First-principles data

Calculations on K3Zn4F12 (potassium zinc fluoride) (Im-3m, No. 229) with r2SCAN meta-GGA yield a d_NN(Zn–F) of 1.99 Å and a d_NN(K–F) of 2.76 Å.

With r2SCAN meta-GGA, we obtain for Y6PSe2S3 (C2/m, No. 12) a d_NN(Y–S) of 2.73 Å, a d_NN(Y–P) of 2.76 Å and a d_NN(Y–Se) of 2.90 Å.

With r2SCAN+rVV10, we obtain for Cs2TbHoS4 (cesium terbium holmium sulfide) (P-3m1, No. 164) a d_NN(Ho–S) of 2.75 Å, a d_NN(Tb–S) of 2.77 Å and a d_NN(Cs–S) of 3.45 Å.

With r2SCAN meta-GGA, we obtain for CaTi2Sb2O (P4/mmm, No. 123) a d_NN(Ti–O) of 2.03 Å, a d_NN(Ti–Sb) of 2.88 Å and a d_NN(Ca–Sb) of 3.40 Å.

With r2SCAN meta-GGA, we obtain for the Zr-Ta-Ru compound Zr4TaRu5 (P4/mmm, No. 123) a d_NN(Ta–Ru) of 2.74 Å and a d_NN(Zr–Ru) of 2.80 Å.

With r2SCAN meta-GGA, we obtain for the Fe-Co compound Fe3Co (R-3m, No. 166) a d_NN(Fe–Co) of 2.46 Å and a Fe–Fe nearest-neighbor distance of 2.46 Å.

With r2SCAN meta-GGA, we obtain for Sc2Ir5Si3 (scandium iridium silicide) (Cmc21, No. 36) a d_NN(Ir–Si) of 2.33 Å, a d_NN(Sc–Si) of 2.67 Å and a d_NN(Sc–Ir) of 2.80 Å.

With r2SCAN meta-GGA, we obtain for the Ni-Al-Sn compound Ni8Al2Sn (C2/m, No. 12) a Ni–Ni nearest-neighbor distance of 2.39 Å, a d_NN(Ni–Al) of 2.42 Å and a d_NN(Ni–Sn) of 2.53 Å.

Calculations on Nb2Pd9Al (P4/mmm) with r2SCAN meta-GGA yield a d_NN(Nb–Pd) of 2.72 Å, a d_NN(Pd–Al) of 2.77 Å and a Pd–Pd nearest-neighbor distance of 2.77 Å.

With r2SCAN+U, we obtain for Li4Ni3Sn3Nb2O16 (Cm, No. 8) a d_NN(Li–O) of 1.78 Å, a d_NN(Nb–O) of 1.84 Å, a d_NN(Ni–O) of 1.98 Å and a d_NN(Sn–O) of 1.98 Å.

With r2SCAN meta-GGA, we obtain for the Ba-Mg-Pt-Zn compound BaMgPt2Zn (I-4m2, No. 119) a d_NN(Mg–Pt) of 2.65 Å, a d_NN(Pt–Zn) of 2.65 Å and a d_NN(Ba–Pt) of 3.34 Å.

With r2SCAN meta-GGA, we obtain for CuSb3(PO4)6 (R3, No. 146) a d_NN(P–O) of 1.49 Å, a d_NN(Cu–O) of 1.95 Å and a d_NN(Sb–O) of 1.95 Å.

Calculations on the Rh-Pd-Sn compound RhPd5Sn2 (Pbam, No. 55) with r2SCAN meta-GGA yield a d_NN(Rh–Sn) of 2.77 Å and a Pd–Pd nearest-neighbor distance of 2.80 Å.

Calculations on C8H4N2S2 (P21/c, No. 14) with r2SCAN+rVV10 yield a d_NN(C–H) of 1.08 Å, a d_NN(C–N) of 1.29 Å, a C–C nearest-neighbor distance of 1.39 Å and a d_NN(C–S) of 1.73 Å.

Calculations on the Y-Au-Al compound Y4AuAl12 (Im-3m, No. 229) with r2SCAN meta-GGA yield a d_NN(Au–Al) of 2.61 Å, an Al–Al nearest-neighbor distance of 2.77 Å and a d_NN(Y–Al) of 3.06 Å.

With r2SCAN meta-GGA, we obtain for Sr2MgGa3Ge4 (strontium magnesium gallium germanide) (P-4m2, No. 115) a d_NN(Ga–Ge) of 2.53 Å, a d_NN(Mg–Ge) of 2.71 Å and a d_NN(Sr–Ge) of 3.37 Å.

Calculations on the Ba-Ca-Au compound Ba3Ca2Au3 (Cmcm, No. 63) with r2SCAN meta-GGA yield a d_NN(Ca–Au) of 3.04 Å and a d_NN(Ba–Au) of 3.37 Å.

Calculations on La5NiFe4O15 (C2/m) with r2SCAN+U yield a d_NN(Fe–O) of 1.92 Å, a d_NN(Ni–O) of 1.97 Å and a d_NN(La–O) of 2.37 Å.

With r2SCAN meta-GGA, we obtain for Li5SiP3 (Cc, No. 9) a d_NN(Si–P) of 2.16 Å and a d_NN(Li–P) of 2.51 Å.

Calculations on C4H10CoKN2O7 (P2/c) with r2SCAN+U+rVV10 yield a d_NN(O–H) of 0.97 Å, a d_NN(N–H) of 1.02 Å, a d_NN(C–H) of 1.09 Å, a d_NN(C–O) of 1.25 Å, a d_NN(Co–O) of 1.91 Å and a d_NN(K–O) of 2.57 Å.

With r2SCAN meta-GGA, we obtain for the Pd-Cu-Ag compound Pd3CuAg (P-1, No. 2) a d_NN(Pd–Cu) of 2.64 Å, a Pd–Pd nearest-neighbor distance of 2.65 Å and a d_NN(Cu–Ag) of 2.76 Å.

Calculations on Fr2ZnPb (Cmcm) with r2SCAN meta-GGA yield a d_NN(Zn–Pb) of 2.66 Å and a d_NN(Fr–Zn) of 3.93 Å.

Calculations on CaAcAsTe (R3m, No. 160) with r2SCAN+rVV10 yield a d_NN(Ca–As) of 3.08 Å, a d_NN(Ac–As) of 3.10 Å and a d_NN(Ca–Te) of 3.23 Å.

With r2SCAN+rVV10, we obtain for Ba6Te3SeS2 (C2/m, No. 12) a d_NN(Ba–S) of 3.26 Å, a d_NN(Ba–Se) of 3.31 Å and a d_NN(Ba–Te) of 3.43 Å.